Simulation summary

When BaSrTi₂O₆ (BST 50/50) in P4/mmm, no. 123 ((001)-plane biaxial strain: -1.5%) is calculated with r²SCAN, the mean electron mass is 0.59 electron masses. When Ti₃HfO₈ in P2/m, no. 10 ((100)-plane biaxial strain: -1.5%) is calculated with GFN1-xTB (tight binding) (remark: doubtful), the mean electron mass is 1.41 electron masses. When Pt₂SnTiS₈ in C2/m, no. 12 ((001)-plane biaxial strain: +3.6%) is calculated with PBE, the mean electron mass is 0.44 electron masses. We ran vdW-DF on WMoS4 in P-6m2 and found that its mean electron mass is 0.74 electron masses. When t-hafnium(IV) oxide is calculated with LDA, the mean electron mass is 0.83 electron masses. When fluorite-type strontium difluoride is calculated with LDA, the mean electron mass is 0.50 electron masses. When Zn₄SiGe₃N₈ in P1, no. 1 is calculated with r²SCAN, the mean electron mass is 0.24 electron masses. We ran vdW-DF on NbTaNaKO₆ in Pmmm, no. 47 ((100)-plane biaxial strain: -2.4%) and found that its mean electron mass is 0.40 electron masses. We ran PBE on Cd2P2O7 in C2/m (at 3 GPa) and found that its mean electron mass is 0.41 electron masses. We ran PBE on ScBN₂ in Cm, no. 8 ((001)-plane biaxial strain: +1%) and found that its mean electron mass is 0.88 electron masses. When Al₂InScO₆ in R3, no. 146 is calculated with PBE, the mean electron mass is 0.42 electron masses. When Pb₂CdMgO₄ in P4mm, no. 99 is calculated with r²SCAN, the mean electron mass is 0.68 electron masses.